Crystal, Case, Method, Remark, min. He ion impact energy for threshold recoil [eV], min. Ne ion impact energy for threshold recoil [eV], min. Ar ion impact energy for threshold recoil [eV], min. Kr ion impact energy for threshold recoil [eV], min. Xe ion impact energy for threshold recoil [eV], Electron energy at which the maximum energy transfer T_max equals the threshold recoil energy [keV]
"initially bare cubic TaN(100), then modified (N replaced by 3 F: 2.6 per nm²)", "recoil ejection of F from the surface, outermost F atom with 1 F-Ta bond to the surface, recoil along the outward surface normal, 0.77 nm² cell, 0 K", r2SCAN molecular dynamics, "not checked against measurements; the fragment may still share charge with the slab where its flight was stopped; r2SCAN probably overstates the slab's magnetism; from the kinematics of one elastic head-on hit from behind, so not a sputtering threshold", 10.9, 6.29, 7.19, 10.4, 14.2, 51.8
clean (111) surface of iridium, "recoil ejection of Ir from the surface, outward kick perpendicular to the surface on the top-layer Ir that is the highest atom, 9 Ir-Ir surface bonds, 0.76 nm² supercell at 0 K", r2SCAN molecular dynamics, "this method missed its lab check on differences between elements' cohesive energies; from the kinematics of one elastic head-on hit from behind, so not a sputtering threshold", 117, 27.2, 16.4, 11.0, 9.68, 537
clean (110) surface of nickel, "recoil ejection of Ni from the surface, outward kick perpendicular to the surface on the top-layer Ni that is the highest atom, 7 Ni-Ni surface bonds, 0.68 nm² supercell at 0 K", r2SCAN molecular dynamics, "this method missed its lab check on differences between elements' cohesive energies; may be off, as the trajectory didn't conserve energy well; from the kinematics of one elastic head-on hit from behind, so not a sputtering threshold", 22.8, 7.14, 5.64, 5.61, 6.37, 129
bare Pt(110), "recoil ejection of Pt from the surface, kick along the outward normal to the Pt atom, which has 7 Pt-Pt bonds to the surface and is outermost, 0.87 nm² cell at 0 K", r2SCAN molecular dynamics, "this method missed its lab check on differences between elements' cohesive energies; r2SCAN probably overstates the slab's magnetism; from the kinematics of one elastic head-on hit from behind, so not a sputtering threshold", 86.2, 20.0, 12.0, 8.08, 7.06, 426